Compound	Case	Method	Remark	Result
self-trapped holes (a peroxide at charge +2) in amorphous In-Ga-Zn oxide (In:Ga:Zn = 1:3:6)	on atoms within a few Å of an O site at the top of the valence band, originally bonded to Ga at 1.86 Å, Zn at 1.92 Å, In at 2.11 Å	HISS	a learned potential made the glass; not checked against measurements, and a related check on crystals missed; one site in one model	(2+/0) charge transition level below the CBM 2.72 eV; (2+/0) charge transition level above the VBM 0.82 eV
N-for-O substitution in amorphous In-Ga oxide with 3 In to every 1 Ga	at an O site originally bonded to In at 2.06 Å, In at 2.07 Å, In at 2.10 Å	DD-PBE0	a learned potential made the glass; not checked against measurements, and a related check on crystals missed; one site in one model	(1+/1−) charge transition level below the CBM 0.38 eV; (1+/1−) charge transition level above the VBM 2.61 eV